According to HSE06+D3(BJ), FeTaSe₃ (#11) (remark: not the ground state) has a formation energy from the elements of -0.71 eV/atom.